We ran DD-r²SCANH on MgAl₂O₄ in Cmcm, orthorhombic and found that its calculated energy band gap is 8.9 eV.